Simulation summary

Ga2O3 in R-3c (corundum-type structure, in shear on (0001) along [-1100], other stresses relaxed) was studied in DFT (r2SCAN) (remark: past the first instability in r2SCAN), where its strain energy at 17.5% shear strain equals 73.5 meV atom⁻¹, its strain energy at 21% shear strain equals 101.3 meV atom⁻¹, its strain energy at 22.8% shear strain equals 115.5 meV atom⁻¹ and its strain energy at 24.5% shear strain equals 129.6 meV atom⁻¹.

AlAs in F-43m (under (110)[001] shear, all other stress components relaxed) was studied in DFT (r2SCAN), where its strain energy at 21% shear strain equals 189.2 meV atom⁻¹, its strain energy at 24.5% shear strain equals 261.0 meV atom⁻¹, its strain energy at 28% shear strain equals 348.3 meV atom⁻¹, its strain energy at 28.9% shear strain equals 382.1 meV atom⁻¹ and its strain energy at 29.8% shear strain equals 415.5 meV atom⁻¹.

CuAl2 in I4/mcm (C16-type, [001] tensile loading, transverse and shear stresses relaxed) was studied in DFT (r2SCAN), where its elastic strain energy per atom under a tensile strain of 1% equals 0.8 meV atom⁻¹, its elastic strain energy per atom under a tensile strain of 2.5% equals 4.6 meV atom⁻¹, its elastic strain energy per atom under a tensile strain of 5% equals 16.7 meV atom⁻¹, its elastic strain energy per atom under a tensile strain of 5.6% equals 20.5 meV atom⁻¹, its elastic strain energy per atom under a tensile strain of 6.2% equals 24.4 meV atom⁻¹ and its elastic strain energy per atom under a tensile strain of 6.9% equals 28.3 meV atom⁻¹.

Within DFT (r2SCAN), a periodically ordered alloy containing 1 Al_In per 8 In lattice sites in InP in F-43m (cell formula In7AlP8, SG F-43m, charge 0, tensile axis [111], other σij = 0) is found to have an elastic strain energy per atom under a tensile strain of 1% of 0.9 meV atom⁻¹, an elastic strain energy per atom under a tensile strain of 2.5% of 5.7 meV atom⁻¹, an elastic strain energy per atom under a tensile strain of 5% of 22.2 meV atom⁻¹, an elastic strain energy per atom under a tensile strain of 7.5% of 48.8 meV atom⁻¹, an elastic strain energy per atom under a tensile strain of 10% of 84.2 meV atom⁻¹ and an elastic strain energy per atom under a tensile strain of 12.5% of 126.5 meV atom⁻¹.

Al3Sc in Pm-3m (L12 structure, uniaxial-strain loading normal to (100) (transverse strains zero)) was studied in DFT (r2SCAN) (remark: past the first instability in r2SCAN), where its elastic strain energy per atom under a tensile strain of 15% equals 171.7 meV atom⁻¹, its elastic strain energy per atom under a tensile strain of 18% equals 226.0 meV atom⁻¹, its elastic strain energy per atom under a tensile strain of 21% equals 282.5 meV atom⁻¹, its elastic strain energy per atom under a tensile strain of 24% equals 341.2 meV atom⁻¹, its elastic strain energy per atom under a tensile strain of 27% equals 401.5 meV atom⁻¹ and its elastic strain energy per atom under a tensile strain of 30% equals 462.6 meV atom⁻¹.

Within DFT (r2SCAN), MoP in P-6m2 (WC prototype, fully relaxed shear in the (0001)[2-1-10] slip system) (remark: past the first instability in r2SCAN) is found to have a strain energy at 24.5% shear strain of 379.6 meV atom⁻¹, a strain energy at 28% shear strain of 467.4 meV atom⁻¹ and a strain energy at 31.5% shear strain of 554.0 meV atom⁻¹.

Within DFT (r2SCAN), W in Pm-3n (A15-type, [100] tensile loading, transverse and shear stresses relaxed) (remark: past the first instability in r2SCAN) is found to have an elastic strain energy per atom under a tensile strain of 30% of 1064.6 meV atom⁻¹, an elastic strain energy per atom under a tensile strain of 32.5% of 1175.3 meV atom⁻¹, an elastic strain energy per atom under a tensile strain of 35% of 1285.0 meV atom⁻¹, an elastic strain energy per atom under a tensile strain of 37.5% of 1393.4 meV atom⁻¹ and an elastic strain energy per atom under a tensile strain of 40% of 1500.0 meV atom⁻¹.